r2SCAN meta-GGA predicts that the 10 non-hydroxyl O atoms (those within 4 Å of the defect) at interstitial H (charge +1; as a hydroxyl; nearest metals Ga at 2.4 Å, Ga at 2.6 Å, In at 2.8 Å, Zn at 3.1 Å and In at 3.3 Å) in amorphous multicomponent oxide with In, Ga and Zn cations in a mole ratio of 1:1:2 (remark: not checked against measurements; a learned potential made the glass; without the cell's charged background, about 0.2 eV higher per unit of positive charge) has an average initial-state O 1s BE shift vs. the same atoms in the defect-free cell of 0.14 eV. r²SCAN+rVV10 predicts that HfCp(NMe2)3 adsorbed on amorphous HfO2 with 6.7 OH per nm² (molecularly adsorbed at 0.84 per nm²) (remark: not checked against measurements; one small patch, and a learned potential made the glass; at best metastable, as a reacted form is lower in r2SCAN+rVV10; a bond of the surface opens) has an adsorption energy, defined as E(adsorbate/surface) − E(surface) − E(free adsorbate) of -1.63 eV. optB88-vdW//r²SCAN+rVV10 predicts that the reaction Mo(NtBu)2(NMe2)2 → Mo(NtBu)(NMe2)2* + NtBu* (Mo(NtBu)2(NMe2)2 = bis(tert-butylimido)bis(dimethylamido)molybdenum) at a full inhibitor layer of acetylacetone (enol) (bound by Hacac → C5H7O2* + ½ H2; 2.7 per nm²) on pristine W(110) (A = 1.48 nm² per cell) (remark: not checked against measurements; from a constrained structure, not a true saddle) has an apparent barrier (transition state vs. separated reactants) of 7.52 eV, an energy barrier with respect to the adsorbed state of 8.60 eV and a change in transition-state energy due to the inhibitor (inhibited − uninhibited, most favorable site on each) of 12.01 eV. PBEsol (partly with r²SCAN force constants) + T-matrix and Boltzmann transport predicts that a silver atom occupying a carbon lattice site (Ag_C) in 3C-SiC (F-43m) (defects of charge +3, ignoring scattering from mobile carriers) (remark: the same calculation in r2SCAN missed its lab check on dopants that give free carriers; the defect's scattering is probably a little low; from a small supercell, whose images affect the defect strongly) has a threshold defect concentration (10% decrease in lattice thermal conductivity κ_lat, 300 K) of 3.5e+18 cm^-3 and a threshold defect concentration (50% decrease in lattice thermal conductivity κ_lat, 300 K) of 4.9e+19 cm^-3.